With DFT (r2SCAN), we obtain for GaCrS3 [Pnma, orthorhombic] a √⟨u_a²⟩ of S at 298 K of 0.098 Å, a S rms displacement from equilibrium along b, ⟨u_b²⟩^(1/2), at 298 K of 0.087 Å and a square root of the c-axis mean-square displacement (MSD) of S at 298 K of 0.095 Å.